Simulation summary

optB88-vdW//rev-vdW-DF2 predicts that the reaction IrF6* → IrF5* + F* on Ir(111) precovered with 21.3 B per nm² (1.03 nm² cell) (remark: the same calculation in rev-vdW-DF2 missed its lab check on clean surfaces' barriers; the surface itself rearranges; the search may have missed a lower arrangement of the layer) has a TS energy vs. gas-phase reactant of -4.87 eV.
RPBE//rev-vdW-DF2 gives the reaction CH3OH* → CH3O* + H* on Ru(10-15) precovered with 0.6 cymene per nm² (1.69 nm² cell, cymene: p-cymene) (remark: the search may have missed a lower arrangement of the layer; any barrier to entering the layer is left out) a TS energy vs. gas-phase reactant of 0.47 eV.